Task: estimate the DFT-HSE06 result for Sr3Ga2O6 [P21/c] (carriers: electrons).
Answer: smallest principal electron effective mass (HSE06) 0.41 mₑ, HSE06 electron effective mass along the heaviest direction 0.46 mₑ, assured electron DOS mass m_de calculated with the HSE06 hybrid functional 0.43 mₑ, electron complexity factor (HSE06) 1, assured Fermi surface complexity factor for electrons from HSE06 1 and min[E_CB2(k) − E_CB1(k)] for k near the CBM (HSE06) 1.06 eV

Q: What does DFT-HSE06 give for wurtsalt ZnZrN2 [P3m1] (carriers: electrons)?
A: The smallest principal electron effective mass (HSE06) is 0.84 mₑ, the HSE06 electron effective mass along the heaviest direction is 3.65 mₑ, the assured electron DOS mass m_de calculated with the HSE06 hybrid functional is 4.70 mₑ, the electron complexity factor (HSE06) is 14.1, the assured Fermi surface complexity factor for electrons from HSE06 is 10.1 and the min[E_CB2(k) − E_CB1(k)] for k near the CBM (HSE06) is 1.63 eV.

Q: What does DFT-HSE06 give for BaSrTi2O6 [I4mm, #107] (carriers: electrons)?
A: The smallest principal electron effective mass (HSE06) is 0.44 mₑ, the HSE06 electron effective mass along the heaviest direction is 7.79 mₑ, the assured electron DOS mass m_de calculated with the HSE06 hybrid functional is 1.09 mₑ, the electron complexity factor (HSE06) is 2.2, the assured Fermi surface complexity factor for electrons from HSE06 is 2.2 and the min[E_CB2(k) − E_CB1(k)] for k near the CBM (HSE06) is 0.31 eV.

Task: estimate the DFT-HSE06 result for LaAg3S3 [R-3, #148] (carriers: electrons).
Answer: smallest principal electron effective mass (HSE06) 0.24 mₑ, HSE06 electron effective mass along the heaviest direction 0.31 mₑ, assured electron DOS mass m_de calculated with the HSE06 hybrid functional 0.27 mₑ, electron complexity factor (HSE06) 1, assured Fermi surface complexity factor for electrons from HSE06 1 and min[E_CB2(k) − E_CB1(k)] for k near the CBM (HSE06) 1.38 eV

Task: estimate the DFT-HSE06 result for Sr4TiSn5O16 [Cm, #8] (carriers: electrons).
Answer: smallest principal electron effective mass (HSE06) 0.38 mₑ, HSE06 electron effective mass along the heaviest direction 0.74 mₑ, assured electron DOS mass m_de calculated with the HSE06 hybrid functional 0.46 mₑ, electron complexity factor (HSE06) 1, assured Fermi surface complexity factor for electrons from HSE06 1 and min[E_CB2(k) − E_CB1(k)] for k near the CBM (HSE06) 0.53 eV

Task: estimate the DFT-HSE06 result for TlNdS2 [R-3m] (carriers: electrons) (remark: without spin-orbit coupling).
Answer: smallest principal electron effective mass (HSE06) 0.59 mₑ, HSE06 electron effective mass along the heaviest direction 4.43 mₑ, assured electron DOS mass m_de calculated with the HSE06 hybrid functional 2.68 mₑ, electron complexity factor (HSE06) 5.8, assured Fermi surface complexity factor for electrons from HSE06 5.8 and min[E_CB2(k) − E_CB1(k)] for k near the CBM (HSE06) 0.29 eV

Q: What does DFT-HSE06 give for Ca3Ga4O9 [P-1, #2] (carriers: electrons)?
A: The smallest principal electron effective mass (HSE06) is 0.38 mₑ, the HSE06 electron effective mass along the heaviest direction is 0.41 mₑ, the assured electron DOS mass m_de calculated with the HSE06 hybrid functional is 0.40 mₑ, the electron complexity factor (HSE06) is 1, the assured Fermi surface complexity factor for electrons from HSE06 is 1 and the min[E_CB2(k) − E_CB1(k)] for k near the CBM (HSE06) is 2.04 eV.

Task: estimate the DFT-HSE06 result for SrMg2Sb2 [P-3m1, #164] (carriers: electrons).
Answer: smallest principal electron effective mass (HSE06) 0.23 mₑ, HSE06 electron effective mass along the heaviest direction 1.27 mₑ, assured electron DOS mass m_de calculated with the HSE06 hybrid functional 1.06 mₑ, electron complexity factor (HSE06) 6.3, assured Fermi surface complexity factor for electrons from HSE06 6.3 and min[E_CB2(k) − E_CB1(k)] for k near the CBM (HSE06) 1.11 eV